We ran r²SCAN+rVV10 on the (110) surface of Li4Ba3As4 (space group Immm) (another cut) (remark: may be polar) and found that its surface energy per unit area is 0.9 J/m^2.